DFT results

| crystal | symmetry | case | method | remark | result |
|---|---|---|---|---|---|
| ordered Hf0.5Zr0.5O2 | #7 | substitutional yttrium on the hafnium site next to substitutional lanthanum on the zirconium site, polar orthorhombic phase, Hf and Zr in alternate (001) planes, charge -1, spin 1/2, about C1 symmetry, nucleus: Hf with 7 O at 2.02 to 2.27 Å, 4.01 Å from the atom with the most spin | DD-PBE0 on HSE06 geometries | this charge is never the stable one | Voronoi spin population of the atom 0.007 electrons |
| fluorinated hexagonal La2O3(0001), with 15.0 F per nm² | - | band of the La-F stretch of F bonded to three La (mixed with the symmetric La-F stretch of F bonded to two La; antisymmetric La-F stretch of F bonded to three La; one mode per cell), 1.2 nm² cell | PBEsol | not checked against measurements; one of several forms of this termination; less sure, as it couples to atoms that were held; rough, from few k-points | infrared band strength per cell, summed over the two in-plane axes 200 km/mol |
| non-crystalline In-Ga oxide of metal composition In:Ga = 1:5 | - | In atom (neighbours O at 2.01, 2.05, 2.12, 2.14 and 2.35 Å; nearest metal Ga at 2.99 Å; 5.05 Å from the defect) at an O vacancy with one H 3.1 Å away (charge 0; as a hydroxyl; the missing O was bonded to 1 In and 2 Ga; the metals nearest to the vacant site are Ga at 1.5 Å, Ga at 1.5 Å, Ga at 3.0 Å, In at 3.0 Å and In at 3.4 Å) | HSE06 on r2SCAN geometries | not checked against measurements; a learned potential made the glass; this method's Ga and In couplings were 30 to 70% too small in two measured radicals; the isotropic part lacks core polarization; this form is never the stable one in HSE06 | ¹¹⁵In isotropic hyperfine coupling constant 228 MHz; principal ¹¹⁵In hyperfine coupling constant of least magnitude 227 MHz; ¹¹⁵In A-tensor principal value (middle by absolute value) 229 MHz; principal value of A(¹¹⁵In) with the largest magnitude 229 MHz |
| GaAs (gallium monoarsenide) | - | hydrogen interstitial next to substitutional magnesium on the gallium site, charge -1, spin 1/2, about Cs symmetry, nucleus: As with 1 H at 1.71 Å, 3 Ga at 2.45 to 2.57 Å and 1 Mg at 2.58 Å, 1.71 Å from the atom with the most spin | PBEsol on HSE06 geometries | this charge is never the stable one; not fully relaxed | quadrupole coupling constant e²qQ/h of ⁷⁵As 103 MHz; Voronoi spin population of the atom 0.103 electrons |
| self-supporting (101)-cut sheet of orthorhombic HfO2 (polar space group Pmn2_1, No. 31) made up of 6 layers of cations | - | a × b × c = 3.4 × 5.1 × 3.8 Å for indexing, each face covered with 1 H2O per 26 Å² surface cell, faces identified by the polarization of the as-cut slab | r2SCAN+rVV10 | not checked against measurements; the film left that phase as it relaxed, and what it became depends on the search | cation-plane spacing d(1–2), numbered inwards from the face at the positive end of the polarisation 2.609 angstrom; cation-plane spacing d(2–3), numbered inwards from the face at the positive end of the polarisation 2.601 angstrom; cation-plane spacing d(3–4), numbered inwards from the face at the positive end of the polarisation 2.593 angstrom; cation-plane spacing d(4–5), numbered inwards from the face at the positive end of the polarisation 2.595 angstrom; cation-plane spacing d(5–6), numbered inwards from the face at the positive end of the polarisation 2.581 angstrom |
| SiH2(NEt2)2 adsorbed on chlorinated rutile TiO2(110), with 2.6 terminal Cl and 2.6 bridging Cl per nm² | - | coverage 0.44 per nm², intact | r2SCAN+rVV10 | not checked against measurements; the gap nearly closes, so it's sensitive to the cell and method; depends on the slab's thickness; at best metastable, as a reacted form is lower in r2SCAN+rVV10 | E_slab+ads − E_slab − E_ads,free -1.23 eV |
| Ir(111), with a quarter layer of O in fcc hollows (2×2) | - | band of the antisymmetric Ru-C stretch of CH bonded to two C and Ru (4 modes per cell) at the reacting site after the step RuCp2 → C10H9Ru* + H* (RuCp2 dissociates at a C-H bond of a ring), in-plane cell area of 1.0 nm² | rev-vdW-DF2 | the product may have lower forms | avg. bond length (stretching bonds) 2.200 angstrom |
| Mg interstitial in a-Na2Si2O5 | - | EF − E_VBM = Eg/2 | PBEsol on r2SCAN geometries | not checked against measurements; a learned potential made the glass | ground-state charge state 2 e |
| β-trisilicon tetranitride | #176 | substitutional hafnium on the silicon site next to substitutional germanium on the silicon site, charge -1, spin 1/2, about C1 symmetry, nucleus: Si with 4 N at 1.65 to 1.75 Å, 3.06 Å from the atom with the most spin | HSE06 | this charge is never the stable one; the isotropic part lacks core polarization | ²⁹Si Fermi contact term -61.1 MHz; ²⁹Si dipolar hyperfine coupling T (A∥ = a_iso + 2T) -2.97 MHz |
| GeO2 (amorphous) | - | one triplet O2 molecule | rev-vdW-DF2 on r2SCAN+rVV10 geometries | not checked against measurements; a learned potential made the glass; the search can miss sites where the gas takes an electron or reacts; in some cells the barrier is only a lower bound for its path | activation energy for permeation, from the gas phase to the top of the easiest path through the glass (median of 5 cells) 0.56 eV; median Ea for diffusion (highest transition state on the easiest route through the glass vs. the most stable site, n = 5 cells) 0.80 eV |
| InP (indium monophosphide) | - | indium vacancy next to substitutional nitrogen on the phosphorus site, charge -2, spin 1/2, about Cs symmetry, nucleus: N with 3 In at 2.11 to 2.12 Å, part of the defect, 4.65 Å from the atom with the most spin | DD-PBE0 on HSE06 geometries | - | a_iso(¹⁴N) 0.29 MHz; axial part b of the ¹⁴N hyperfine interaction (A∥ = a_iso + 2b) 0.41 MHz; quadrupolar coupling constant CQ for nitrogen-14 -3.54 MHz; Voronoi spin population of the atom 0.008 electrons |
| SiH2Cl2(ads) → SiHCl2(ads) + H(ads) on CoSi2(111) (Si termination, Cl precoverage 9.0 nm⁻²) | - | in-plane cell area 1.12 nm² | harmonic transition-state theory on optB88-vdW//rev-vdW-DF2 | the same calculation in rev-vdW-DF2 missed its lab check on clean surfaces' barriers; the surface itself rearranges; the layer rearranges into a higher form than its reference, and a lower one may exist; may include a further rebuilding of the surface; a lower path may have been missed | log₁₀ of the forward rate constant kf (s⁻¹) at 200 °C -8.8; log₁₀ of the forward rate constant kf (s⁻¹) at 300 °C -5.3; log₁₀ of the forward rate constant kf (s⁻¹) at 400 °C -2.7; base-10 logarithm of the per-site reverse rate constant in s⁻¹ at 300 °C and unit coverages 6.5; log10 of the reactive sticking coefficient at 300 °C, neglecting site blocking by the layer -18.0 |
| interstitial O atom near the interface of an Al2O3 layer on Si(001) | - | 0.6 Å into the Si from interface 2, the lower (001) face of Si against Al2O3, bonded to 2 Si at charge 0, bonded to 2 Al at charge -2 | HISS | one site in one model; one charge is only metastable; not converged with the cell's size; its depth differs with its charge; the same calculation in HSE06 missed its lab check | Et − Ev (0/-1), Si 2.45 eV; Et − Ev (0/-2), Si 1.62 eV |
| gas-phase dissociation GeMe3(SMe)⁺ → GeMe3 + SMe⁺ (rearranged) | - | - | ωB97M-V//ωB97X-D3(BJ) | not checked against measurements | ΔE_diss(0 K) 3.06 eV |
| gas-phase reaction NbCl5(NMe3) → NbCl5 + NMe3 | - | - | a collision-limit estimate on ωB97M-V//PBE0-D3(BJ) | not checked against measurements | upper-limit estimate of log10(k∞ / s⁻¹) at T = 200 °C 7.7; upper-limit estimate of log10(k∞ / s⁻¹) at T = 300 °C 9.4; upper-limit estimate of log10(k∞ / s⁻¹) at T = 400 °C 10.6 |
| As replacing Ga near the interface of Al2O3 on As-terminated In0.5Ga0.5As(001) | - | depth 5.4 Å in In0.5Ga0.5As from interface 2, the lower (001) In0.5Ga0.5As face, As-terminated, in contact with Al2O3, bonded to 4 As | HISS | one site in one model; a metastable level in HSE06; not converged with the cell's size; the same calculation in HSE06 missed its lab check | thermodynamic charge-state transition energy (-1/-2) from the valence band top of In0.5Ga0.5As 0.83 eV |
| V_O defect in the vicinity of the polar-face 4H-SiC/nitrided SiO2 interface | - | C-face 4H-SiC(000-1) with nitrided SiO2, site bonded to 2 Si in the amorphous SiO2, 5.4 Å from interface 2 | HISS | one site in one model; the carrier is trapped on other atoms nearby; its rebonding leaves an atom further out short of a bond; not converged with the cell's size; the same calculation in HSE06 missed its lab check | effective U for charge state +1 1.85 eV |
| GeS2 (amorphous) | - | reaction S-S + HBr → S-Br + H-S of one molecule with one S-S bond, at one 2.06 Å bond picked as typical, with the attacked S bonded to 1 S and 1 Ge, and the leaving S to 1 S and 1 Ge at an angle of 94° to the bond, with the molecule beside it, before it reacts | r2SCAN+rVV10 | a learned potential made the glass | d(S_attacked–S_leaving) 2.06 angstrom; S(attacked)–Br(molecule) distance 4.01 angstrom; Br(molecule)–H(transferred) distance 1.44 angstrom; d(S_leaving–H_transferred) 4.38 angstrom |
| HfC (hafnium(IV) carbide) | #225 | fluorine interstitial, ground-state site, kick-out geometry with F on the C site, F neighbors: 6 Hf and 1 C, matrix C shifted off-lattice, F source gas: F2 | r2SCAN | not checked against measurements | solution energy E_sol excluding zero-point energy 0.14 eV; dissolution energy including zero-point vibrational energy 0.16 eV |
| near-interface V_O in a HfO2/SiO2/Si(110) heterostructure | - | 0.1 Å into the amorphous HfO2 from interface 2, the first interface of SiO2 with HfO2, total charge +1, reaction: H in the O vacancy → the vacancy + H on a nearby anion | HSE06 + transition-state theory with a kT/h prefactor | one path at one site in one model; an end point may not be fully relaxed; not checked against measurements | log10 kf (kf in s⁻¹, ZPE-corrected) at 125 °C -30.6; log10 kf (kf in s⁻¹, ZPE-corrected) at 400 °C -12.6; decadic logarithm of the ZPVE-corrected rate constant of the reverse reaction in s⁻¹ at 125 °C 0.2; decadic logarithm of the ZPVE-corrected rate constant of the reverse reaction in s⁻¹ at 400 °C 5.6 |
| ordered inverse spinel dizinc stannate | #91 | substitutional platinum on the tin site | HSE06 | the carriers may be the host's own; a charge may not be stable | FWHM at room temperature of the luminescence from electron capture by a centre of charge +1 0.54 eV |
| non-crystalline In-Zn oxide of metal composition In:Zn = 5:1 | - | O atom (bonded to 4 In; 3.76 Å from the defect) at an O vacancy (charge +2; the missing O was bonded to 1 In and 2 Zn; nearest metals Zn at 2.0 Å, Zn at 2.1 Å, In at 2.3 Å, Zn at 3.2 Å and In at 3.6 Å) | LAK on r2SCAN geometries | such values missed their lab check; a learned potential made the glass | oxygen-17 quadrupolar coupling C_Q -1.82 MHz |
| AlFI(ads) → AlI(ads) + F(ads) on Al-terminated Ni2Al3(10-11) | - | - | r2SCAN+rVV10//rev-vdW-DF2 | this method puts whole depositions too far uphill | ΔE of reaction with adsorbates at infinite separation -0.42 eV |
| H2 adsorbate on Al-terminated RuAl(100) bearing 5.6 Cl atoms nm⁻² | - | in-plane cell area 1.07 nm² | RPBE//rev-vdW-DF2 | the same calculation in rev-vdW-DF2 missed its lab check on clean surfaces; the search may have missed a lower arrangement of the layer | chemisorption or physisorption energy (negative if bound) 0.02 eV; adsorption energy penalty vs. the clean surface (positive = weaker binding) 0.01 eV |